Compound; Symmetry; Case; Method; Remark; Result
antiferrodistortive SrTiO3; -; Ir_Ti, net spin moment: 1 μB for charge 0, 0 μB for charge -1; DFT-HSE06; "depends on the cell's size; may include a distortion of the host itself; such energies were too low in their lab check"; "vertical emission energy if radiative (electron capture at charge 0) 0.68 eV; vertical photoionization energy (electron release from charge -1) 2.28 eV; vertical emission energy if radiative (hole capture at charge -1) 1.08 eV; vertical photoionization energy (hole release from charge 0) 2.68 eV"
amorphous In-Zn oxide (In:Zn = 1:5); -; O atom (neighbours Zn at 1.99 Å (which has 4 O), Zn at 2.00 Å (4 O), Zn at 2.07 Å (4 O), In at 2.33 Å (6 O), In at 2.34 Å (6 O)), defect-free, quenched sample 5, 1 eV broadening, energy scale calibrated to ZnO's measured peak; LAK with a full core hole on r²SCAN geometries; "not checked against measurements; a learned potential made the glass"; "peak cross-section of the O K-edge absorption (1st of 4 peaks) 0.97 Mb; peak cross-section of the O K-edge absorption (2nd of 4 peaks) 0.90 Mb; peak cross-section of the O K-edge absorption (3rd of 4 peaks) 1.07 Mb; peak cross-section of the O K-edge absorption (4th of 4 peaks) 0.31 Mb"
RhSi; Pnma; Pd impurity, chemical potentials bounded by the elemental phases or spontaneous vacancy formation, competing compounds not considered; PBEsol on r²SCAN geometries; the same calculation in r2SCAN missed its lab check; "equilibrium activation energy of diffusion by Si vacancies, from its most stable site (Rh-rich) 2.67 eV; equilibrium activation energy of diffusion by Si vacancies, from its most stable site (Si-rich) 7.98 eV"
cubic SrTiO3 (Pm-3m) containing 1.0×10²¹ cm⁻³ substitutional Y on Sr sites (6.25% site fraction); -; periodic charge-neutral doping, pristine r2SCAN lattice constants, SOC not included; TASK on r²SCAN geometries; not checked against measurements; calculated band gap of the undoped host 2.707 eV
beta-Ga2O3; -; P_O, O site in a shell of 3 Ga, mean radius 1.87 Å, charge states +2 and +1 with net moments of 1 μB and 0 μB respectively, the +2 state being metastable; DD-r²SCAN; "one charge is never the lowest (negative U); such values missed their lab check"; "vertical emission energy if radiative (electron capture at charge +2) 2.54 eV; vertical photoionization energy (electron release from charge +1) 4.92 eV"
amorphous In-Ga-Zn oxide (In:Ga:Zn = 2:3:1); -; "Ga atom (bonded to 5 O; 3.25 Å from the defect) at an O vacancy (charge 0; the missing O was bonded to 2 In and 2 Ga; nearest metals Ga at 1.6 Å, In at 1.8 Å, In at 2.5 Å, Ga at 2.8 Å and Zn at 2.9 Å)"; DFT-r2SCAN; "such values missed their lab check; a learned potential made the glass"; "quadrupole coupling C_Q of ⁷¹Ga -16.6 MHz; field-gradient asymmetry η 0.77"
hydroxylated wurtzite ZnO(0001), with 5.6 bridging OH per nm²; -; "surface Zn atom (bonded to 4 O; 1.3 Å below the adsorbate-free surface's top heavy atom; one of 2 alike) beside the adsorbed product of the step O-ZnEt* + N2O → O-Zn(OEt)* + N2 (earlier: ZnEt2 binds at O-H and loses Et as C2H6), coverage 0.92 per nm²"; PBEsol ΔSCF on r²SCAN+rVV10 geometries; "its lab check passed, but had no case like this; the slab has an unscreened polarization field; the slab's own field lowers the top's lines by roughly 0.2 eV against the substrate's; the product may have lower forms"; core-level Zn 2p3/2 binding-energy shift (relative to the substrate's own line) 0.29 eV
beryllium-doped wurtzite Zn0.67Mg0.33O (4.17% of cation sites); -; fully relaxed, single Zn30Mg16Be2O48 SQS; DFT-PBEsol; not checked against measurements; electromechanical coupling kt² 10.9 %
the reaction TiCpCl3* → Ti(cyclo[CCHCHCHCH])Cl3* + H* on Si-terminated C54-TiSi2(111) precovered with 17.6 Ti per nm²; -; 1.36 nm² cell; harmonic transition-state theory on rev-vdW-DF2; "this method missed its lab check on clean surfaces' barriers; the program warned about an electronic state; an adsorbed state may be short-lived; it may split as it lands; only an estimate, as no saddle converged; may be too fast, as any rise to the separated fragments isn't counted; further bonds break past the saddle"; "log10 of the forward rate constant in s⁻¹ (200 °C) 9.5; log10 of the forward rate constant in s⁻¹ (300 °C) 10.2; log10 of the forward rate constant in s⁻¹ (400 °C) 10.7"
one Cl atom on free-standing monolayer h-BN, single B vacancy with 3 rim atoms replaced by O; -; -; HSE06-D3(BJ) on r²SCAN+rVV10 geometries; "r2SCAN+rVV10 missed the one such barrier measured; bonds of the sheet break open; partly strain, at r2SCAN+rVV10's lattice constant"; "energy relative to the free atom (at the transition state for passing through) 2.91 eV; energy relative to ½ Cl2 (at the transition state for passing through) 4.22 eV; energy relative to an adatom on the pristine sheet (at the transition state for passing through) 3.40 eV"
perovskite BaTiO3 with 1 Zn for Ti and 2 Nb for Ti in 8 formula units; -; lowest arrangement found, stress-free, space group Cm, pseudocubic axes a ≤ b ≤ c, single domain at 0 K and fixed strain; r²SCAN+rVV10 with PBEsol's Born charges and ε∞; "this method missed its lab check; the cell is polar, so this may be a frozen ferroelectric's response"; "permittivity between fields of ±1 MV/cm (along a) 103; polarization induced by 1 MV/cm (along a, in the stiffer sense) 6.39 μC/cm²; energy density stored at 1 MV/cm (along a, in the stiffer sense) 2.78 J/cm³; polarization induced by 1 MV/cm (along a, in the softer sense) 11.61 μC/cm²; energy density stored at 1 MV/cm (along a, in the softer sense) 5.05 J/cm³"
Be-doped BP (F-43m, 3.12% of B sites substituted, 1.3×10²¹ cm⁻³); -; periodic charge-neutral doping, pristine r2SCAN lattice constants, SOC not included; TASK on r²SCAN geometries; not checked against measurements; "shift of the valence band edge on doping (aligned at the host's cores) 0.167 eV; spectral weight kept by the valence band edge 95 %; share of the valence band edge on Be 2.6 %; shift of the conduction band edge on doping (aligned at the host's cores) 0.099 eV; spectral weight kept by the conduction band edge 98 %; share of the conduction band edge on Be 0.7 %"